C2H10GaN [C2/c] was studied in r2SCAN + spin-orbit coupling, where its spin splitting ΔEVB equals 0.00 meV, its spin-splitting parameter α of the valence band equals 0.00 eV Å, its conduction band spin-splitting energy equals 0.00 meV and its linear spin-splitting coefficient of the conduction band equals 0.00 eV Å.
Ta6VRu5 intermetallic [Cmmm] was studied in r2SCAN, where its Vzz at the V nucleus equals -0.45 ×10²¹ V/m², its asymmetry parameter of the electric field gradient at V equals 0.38, its magnitude of the V quadrupole coupling constant equals 0.563 MHz and its highest-frequency V NQR line equals 0.119 MHz.
Within r2SCAN, yttrium copper silicide (Y2CuSi) [Amm2] is found to have a 4d orbital population per Y atom (occupied states) of 2.0, an EF-referenced center of mass of the occupied Y 4d partial DOS of -1.83 eV, a 3d orbital population per Cu atom (occupied states) of 9.7, an EF-referenced center of mass of the occupied Cu 3d partial DOS of -3.30 eV, a 3p orbital population per Si atom (occupied states) of 3.4 and an EF-referenced center of mass of the occupied Si 3p partial DOS of -2.22 eV.
cobalt monosilicide (CoSi) [C2/m] was studied in r2SCAN, where its Bader partial charge averaged over Co sites equals -0.54 e and its Bader partial charge averaged over Si sites equals 0.54 e.